Calculated properties

Within DFT (LDA), IrRu2TiO8 (Cmm2) is found to have an enthalpy of formation of -1.85 eV/atom.
Pt2TiZn (Fm-3m) was studied in r2SCAN+SOC, where its enthalpy of formation equals -0.79 eV/atom.
InAg3 (P-3m1) was studied in DFT-PBEsol, where its enthalpy of formation equals 0.03 eV/atom.
ScGe (Cmcm) was studied in DFT-PBE, where its enthalpy of formation equals -0.83 eV/atom.